- SrSiAsP [I212121]: HLE16 hole conductivity effective mass (directional harmonic mean) 0.456 mₑ
- SbAsO<sub>4</sub> [I4<sub>1</sub>/a, No. 88]: LDA hole conductivity effective mass (directional harmonic mean) 0.995 mₑ, G<sub>H</sub> 17.28 GPa, VRH-averaged elastic modulus E 49.98 GPa, elastic stiffness coefficient c<sub>11</sub> 218.8 GPa, elastic stiffness coefficient c<sub>12</sub> 174.1 GPa
- Li<sub>2</sub>SnSe<sub>3</sub> [Imm2, No. 44]: r²SCAN hole conductivity effective mass (directional harmonic mean) 1.130 mₑ
- Cd<sub>2</sub>HgS<sub>2</sub>Te [Imm2, No. 44]: MVS (remark: doubtful) hole conductivity effective mass (directional harmonic mean) 0.352 mₑ
- ordered Ba<sub>0.5</sub>Sr<sub>0.5</sub>CaZnTe<sub>3</sub> [Amm2, No. 38]: HSE06 hole conductivity effective mass (directional harmonic mean) 0.390 mₑ, highest Γ-point phonon frequency of the simulation cell 199.2 cm⁻¹, E<sub>mix</sub> (ref. BaCaZnTe<sub>3</sub> and SrCaZnTe<sub>3</sub>, both Cmcm) 2.221 meV atom⁻¹
- H<sub>2</sub>Pb<sub>2</sub>SOI<sub>2</sub> [Cm, No. 8]: optB86b-vdW hole conductivity effective mass (directional harmonic mean) 1.039 mₑ
- PbZn<sub>3</sub>Se<sub>3</sub>Te [P3m1, No. 156]: LDA hole conductivity effective mass (directional harmonic mean) 0.300 mₑ
- YHSe<sub>2</sub> [Pmn2<sub>1</sub>, No. 31]: optB88-vdW hole conductivity effective mass (directional harmonic mean) 0.504 mₑ
- ordered HgS<sub>0.8</sub>Se<sub>0.2</sub> [I-4, No. 82]: HLE17 (remark: doubtful: the gap is so narrow that the bands may be inverted) hole conductivity effective mass (directional harmonic mean) 0.089 mₑ
- SrCaMgAs<sub>2</sub> [Cmc2<sub>1</sub>, No. 36]: HISS hole conductivity effective mass (directional harmonic mean) 0.371 mₑ
- ZnCdN4F4 [C2/m]: HSE06+D3(BJ) (remark: doubtful) hole conductivity effective mass (directional harmonic mean) 4.066 mₑ
- ZnCN2 [R-3m]: mBEEF (remark: doubtful) hole conductivity effective mass (directional harmonic mean) 0.890 mₑ
- Cd3SnSeTe3 [R3m]: PBEsol hole conductivity effective mass (directional harmonic mean) 0.436 mₑ
- Ca<sub>2</sub>SiO<sub>4</sub> [Pbam, No. 55]: AM05 hole conductivity effective mass (directional harmonic mean) 1.892 mₑ
- ordered Sn<sub>0.5</sub>Ge<sub>0.1</sub>Si<sub>0.4</sub> [Imm2, No. 44]: LAK hole conductivity effective mass (directional harmonic mean) 0.133 mₑ
- ordered Mg<sub>0.25</sub>Hg<sub>0.5</sub>Zn<sub>0.25</sub>Te [Pmm2, No. 25]: r²SCAN+rVV10+SOC hole conductivity effective mass (directional harmonic mean) 0.115 mₑ
- K6OTe2 [P-3m1]: TASK (remark: doubtful) hole conductivity effective mass (directional harmonic mean) 3.554 mₑ
- Cs3LaSc2S6 [Cm]: HSE06 (remark: doubtful) hole conductivity effective mass (directional harmonic mean) 0.739 mₑ
- Cs2AsCl5 [I4mm]: PBEsol (remark: doubtful) hole conductivity effective mass (directional harmonic mean) 2.455 mₑ
- Li<sub>2</sub>Nb<sub>2</sub>Se<sub>3</sub>O [P3m1, No. 156]: LDA hole conductivity effective mass (directional harmonic mean) 0.878 mₑ
- Cs<sub>3</sub>K<sub>3</sub>TeS<sub>2</sub>Se<sub>3</sub> [R3, No. 146]: HISS (remark: doubtful) hole conductivity effective mass (directional harmonic mean) 3.252 mₑ
- Ca2C3 [Pnnm]: PBEsol+D3(BJ) hole conductivity effective mass (directional harmonic mean) 1.421 mₑ
- Rb2LiAlF6 [P-3m1]: PBEsol hole conductivity effective mass (directional harmonic mean) 6.651 mₑ, G<sub>H</sub> 8.93 GPa, VRH-averaged elastic modulus E 23.92 GPa, elastic stiffness coefficient c<sub>11</sub> 49.28 GPa, elastic stiffness coefficient c<sub>12</sub> 17.64 GPa
- Si₂Sb₂Te₅Se [P1, No. 1]: r²SCAN+D3(BJ) hole conductivity effective mass (directional harmonic mean) 0.674 mₑ, highest Γ-point phonon frequency of the simulation cell 506.6 cm⁻¹, E<sub>mix</sub> (ref. SiSbTe<sub>3</sub> and SiSbSe<sub>3</sub>, both R-3) 3.364 meV atom⁻¹